Simulation summary

Crystal; Symmetry; Case; Theory; Result
Ba3GeO5; I4/mcm; +1.5% biaxial strain in the (001) plane, other dimensions held; DFT-PBE; "mean distance to the closest neighbouring atom 2.218 angstrom; minimum first-shell coordination distance d_min of Ba 2.671 angstrom; maximum first-shell bond length around barium 3.132 angstrom"
W6PtCo; Pm-3; -; DFT-PBEsol; "mass density 18.77 g/cc; mean distance to the closest neighbouring atom 2.514 angstrom; unit cell dimension a 4.933 angstrom; mean bond length between the Co site and its 12 nearest neighbours 2.750 angstrom"